Calculated properties

Q: What does r2SCAN on HSE06 geometries give for the Mg–N complex (Mg_{In}–N_{O}) in bixbyite indium(III) oxide (#206) (charge +1, spin 1/2, on the In site with 6 O at a mean 2.19 Å, about C1 symmetry, nucleus: In with 5 O at 2.12 to 2.24 Å and 1 N at 2.29 Å, 2.29 Å from the atom with the most spin) (remark: the sign means little, as η is near 1)?
A: The indium-115 quadrupole coupling constant eQV_zz/h is 104 MHz.